DFT results

With GGA-PBEsol, we obtain for Ti5W [#38] a ΔHf of 0.05 eV atom⁻¹. With SevenNet-0 (machine-learned potential), we obtain for Sc5Bi4S [I4/mmm] a cell volume per atom of 25.8 Å³ per atom. With PET-OMat-S (machine-learned potential), we obtain for La2Cu3ZnSn4 [#115] ((001) in-plane biaxial strain of -0.75%) a strain energy per atom of 0.586 meV/atom and a ⟨σ∥⟩ (tension positive) of -0.571 GPa. With GLLB-SC, we obtain for CsLiTeBr4Cl2 [#5] an effective mass of electrons of 2.25 m₀. Calculations on Al2TeSe [#186] with DFT-LDA yield a ΔHf of -0.47 eV atom⁻¹. With LDA+SOC, we obtain for Ge4SeTe3 [#26] (remark: doubtful) an effective mass of electrons of 0.35 m₀. Calculations on La2Ni2SnSiAs2 [#99] ((001) in-plane biaxial strain of -1%) with r²SCAN yield a cell volume per atom of 21.4 Å³ per atom. With HSE12s, we obtain for Sr2CaRuO6 [#87] ((001) in-plane biaxial strain of -0.8%) a cell volume per atom of 13.1 Å³ per atom. With r2SCAN0, we obtain for Li3VSSe3 [#160] a calculated band gap Eg of 3.58 eV. With r²SCAN, we obtain for Cs2Rh2NiS4 [Fmmm] a maximum local spin moment of 0.707 μ_B. With SevenNet-0 (machine-learned potential), we obtain for Ca2HfMoO6 [#225] (remark: without LO-TO splitting) a highest phonon wavenumber at q = 0 (without LO–TO splitting) of 856 cm⁻¹. Calculations on SmPd3B [Pm-3m] with PBEsol+SOC yield a density of states within about 0.2 eV of the Fermi energy of 2.534 states/eV per atom, a maximum local spin moment of 5.323 μ_B and a maximum absolute local orbital moment of 2.235 μ_B. Calculations on W2Ru2Cu3Ni [#8] with r2SCAN-L (remark: doubtful: it includes the strain energy of another functional's geometry) yield a ΔHf of 0.22 eV atom⁻¹. With GGA-PBEsol, we obtain for CaPb4S5 [#87] an effective mass of electrons of 0.25 m₀. Calculations on CdCr2SnO6 [R3] with SevenNet-0 (machine-learned potential) yield an incompressibility of 155 GPa. Calculations on K3BP2 [C2/c] with DD-RSH-CAM yield a calculated band gap Eg of 3.11 eV.